{"compound": "AlN(0001), with three F for every four top Al atoms", "system": "surface Al atom (bonded to F and 3 N; 1.7 Å below the adsorbate-free surface's top heavy atom; one of 2 alike) beside intact adsorbed ZrCl4, coverage 1.00 per nm²", "method": "r2SCAN ΔSCF on r2SCAN+rVV10 geometries", "remark": "its lab check passed, but had no case like this; the slab has an unscreened polarization field; a bond of the surface opens", "screening component of the substrate-referenced aluminum 2p3/2 binding-energy shift [eV]": 0.39}